crystal; case; method; remark; result
amorphous Al2O3 with 7.2 OH per nm²; reaction O-H* + Mo(MeCp)(CO)2(NO) → O-Mo(CO)2(NO)* + MeCpH (Mo(MeCp)(CO)2(NO) = dicarbonyl(methylcyclopentadienyl)(nitrosyl)molybdenum), 1.11 nm² cell; rev-vdW-DF2//r2SCAN+rVV10; "not checked against measurements; one patch of a glass that a learned potential made; the slab has a lower form"; "reaction energy from the separated reactants to the adsorbed products 0.05 eV; reaction energy including product desorption, relative to the separated reactants 0.73 eV; reaction energy from the separated reactants to the separated products, with the surface annealed 0.52 eV; desorption energy of the gaseous by-product 0.68 eV"
the reaction CH3CH2C* → CH3CHC* + H* on Ru(0001); -; RPBE//rev-vdW-DF2; not checked against measurements; reaction energy with each species adsorbed separately 0.00 eV
clean tungsten (110) surface; reaction SiMe3(NHSiMe3) → SiMe3* + NHSiMe3* (SiMe3(NHSiMe3) = hexamethyldisilazane), 1.13 nm² supercell; rev-vdW-DF2//r2SCAN+rVV10; not checked against measurements; reaction energy from the separated reactants to the adsorbed products -2.14 eV
oxygen transfer to the surface (MoO2* → MoO* + O*) on tetragonal MoSi2(112) with Si termination and an initial O adatom density of 12.1 nm⁻²; surface cell area 1.24 nm²; r2SCAN+rVV10//rev-vdW-DF2; "this method puts whole depositions too far uphill; the surface itself rearranges; the layer rearranges into a higher form than its reference, and a lower one may exist; an adsorbed atom has sunk below the surface; the layer has a lower arrangement that the search missed; may include a further rebuilding of the surface; the products may have a lower form, or attract"; reaction energy with each species adsorbed separately -0.04 eV
decomposition of chemisorbed or physisorbed CH3CH to surface-bound CH2CH and H on Al/Ni-terminated NiAl(110); -; rev-vdW-DF2; not checked against measurements; reaction energy with each species adsorbed separately -0.08 eV
bare C54-TiSi2(001); "reaction C2H3O2* → C2H3O* + O* at a full inhibitor layer of acetic acid (bound by AcOH → C2H3O2* + H*; 3.2 per nm²), 1.57 nm² cell"; optB88-vdW//r2SCAN+rVV10; "r2SCAN+rVV10 missed its lab check on layers' densities and losses; the products may lie far above their lowest places; the slab has a lower form"; energy change of reaction, with the products still adsorbed 0.07 eV
pristine TiN(100); "reaction RuCp2 → C10H9Ru* + H* (by C-H scission, on the surface's metal atoms; RuCp2 = bis(cyclopentadienyl)ruthenium) at a full inhibitor layer of acetic acid (bound by AcOH → C2H3O2* + ½ H2; 5.6 per nm²), less one molecule per cell,, 1.78 nm² supercell"; r2SCAN+rVV10; "not checked against measurements; other bonds change too"; reaction energy from the separated reactants to the adsorbed products 0.51 eV
H* + W(CH3)2* → CH4* + W(CH3)* on Si-terminated tetragonal WSi2(112); -; r2SCAN+rVV10//rev-vdW-DF2; this method puts whole depositions too far uphill; reaction energy with each species adsorbed separately 0.54 eV
MoOCl4* → MoCl4* + O* on Mo(321); -; r2SCAN+rVV10//rev-vdW-DF2; this method puts whole depositions too far uphill; reaction energy with each species adsorbed separately -0.71 eV
dissociation of adsorbed SiN into adsorbed N and Si on Rh(111); -; rev-vdW-DF2; not checked against measurements; reaction energy with each species adsorbed separately -0.53 eV
decomposition of chemisorbed or physisorbed CH2NH to surface-bound CHNH and H on Al/Rh-terminated RhAl(110); -; rev-vdW-DF2; not checked against measurements; reaction energy with each species adsorbed separately -0.26 eV
OH-terminated amorphous HfO2 (6.7 OH nm⁻²); "reaction O-H* + HfCl4 → O-HfCl3* + HCl at a full inhibitor layer of (dimethylamino)trimethylsilane (bound by SiMe3(NMe2) + H* → SiC3H9* + C2H7N; 2.5 per nm²), less one molecule per cell,, 1.19 nm² supercell"; ωB97M-V//r2SCAN+rVV10; "not checked against measurements; one patch of a glass that a learned potential made; other bonds change too"; reaction energy including product desorption, relative to the separated reactants -0.82 eV
a-Si3N4 with an areal density of 4.3 per nm² for NH2 and 4.3 per nm² for NH; reaction CF3COOH → C2O2F3* + H*, 1.16 nm² supercell; optB88-vdW//r2SCAN+rVV10; "not checked against measurements; its edge-sharing tetrahedra may be unusually reactive; one patch of a glass that a learned potential made; the slab has a lower form"; reaction energy from the separated reactants to the adsorbed products -1.49 eV
Al(CH3CH(CH2)CH3)Cl2* → AlCl2* + CH3CH(CH2)CH3* on the Al-terminated RuAl(100) surface; -; rev-vdW-DF2; this method puts whole depositions too far uphill; reaction energy with each species adsorbed separately 0.69 eV
reaction Si2H6* + I* → SiH3SiH2* + HI* on Si-terminated TaSi2(10-12); -; r2SCAN+rVV10//rev-vdW-DF2; "not checked against measurements; an adsorbate has partly split; the surface itself rearranges"; reaction energy with each species adsorbed separately 1.30 eV
CH3CHO* → CH3CO* + H* on Ir(111); -; RPBE//rev-vdW-DF2; not checked against measurements; reaction energy with each species adsorbed separately -0.96 eV